DFT results

bare Ru(0001), reaction HCOOH → O2CH* + H* (by O-H scission), 1.01 nm² cell by optB88-vdW//r²SCAN+rVV10 (remark: not checked against measurements) => reaction energy (from the separated reactants to the adsorbed products) -1.82 eV
Cl on O's site in amorphous In-Ga-Zn oxide (In:Ga:Zn = 2:1:1), at an O site originally bonded to Ga at 1.86 Å, Ga at 1.88 Å, Zn at 2.10 Å, In at 2.14 Å by r2SCAN (remark: a learned potential made the glass; not checked against measurements; one site in one model) => reaction energy of filling the O vacancy (negative if favourable) (from ½Cl2, charge 0 when empty and +1 when filled, Fermi level at the conduction band minimum) -1.74 eV, reaction energy of filling the O vacancy (negative if favourable) (from ½Cl2, charge +2 when empty and +1 when filled, Fermi level at the conduction band minimum) -1.49 eV
an isolated pair of neutral Br and Rb atoms, lowest electronic state found, classical scattering by the repulsive part of the potential, Br striking Rb at rest, by laboratory energy by scalar-relativistic r²SCAN (remark: not checked against measurements) => nuclear stopping cross section (at 193 eV) 477 eV Å², nuclear stopping cross section (at 580 eV) 842 eV Å², nuclear stopping cross section (at 1935 eV) 1450 eV Å², nuclear stopping cross section (at 5805 eV) 2280 eV Å²
SiMe3(OMe) adsorbed on α-cristobalite SiO2(101) with 4.9 single silanols per nm², 0.61 intact molecules per nm² by ωB97M-V//r²SCAN+rVV10 (remark: the same calculation in r2SCAN+rVV10 missed its lab check) => adsorption energy (negative if bound) -0.84 eV